Simulation summary

Crystal & Symmetry & Functional & Result \\
\hline
tetragonal ScIrCoAl & I4̄m2 & HSE12s & mean atomic volume 14.0 Å³ per atom \\
Ti4AlSn & C2/m & HSE06 & mean atomic volume 17.3 Å³ per atom \\
hexagonal RbBeP & P6̄m2 & PET-OMAD-S (machine-learned potential) & K_0 42 GPa \\
NbVMo2 & P4/mmm & PBEsol & K_0 236 GPa \\